Calculated properties

According to SevenNet-0 (machine-learned potential), Cs2Rb2OIBr (space group I4mm) has a mean atomic volume of 42.4 Å3/atom.
According to optPBE-vdW, the ruthenium platinum oxide RuPtO4 (space group Cmmm) (remark: without LO-TO splitting) has a highest-frequency Γ mode without LO–TO splitting of 690 cm-1.
At the r2SCAN level, cadmium oxide (CdO) (space group R3m) (-2% uniaxial strain along [0001]) (remark: doubtful: the gap is so narrow that the bands may be crossed or inverted) shows a theoretical band gap of 0.14 eV. Experimentally, unstrained CdO (Fm-3m) has an optical gap of 2.2 eV.
According to PBEsol, Ta2NbRh intermetallic (space group P4/mmm) has an incompressibility of 229 GPa.
At the r2SCAN level, YCuSe2 (space group Pnma) shows a me* of 0.68 m_e.
At the r2SCAN+D3(BJ) level, ZnN6 (space group P21/c) (+1% biaxial strain in the (100) plane) shows a mean atomic volume of 13.6 Å3/atom.
According to MACE-MPA-0 (machine-learned potential), BaSrAgBi intermetallic (space group F-43m) has a longitudinal acoustic velocity (polycrystalline average) of 2.582 km s⁻¹, a polycrystalline transverse sound velocity of 1.423 km s⁻¹ and a θD from the mean sound velocity of 142.9 K.
According to HSE06, the gold aluminum sulfide AuAlS2 (space group I-42d) has an E_f of -0.71 eV per atom.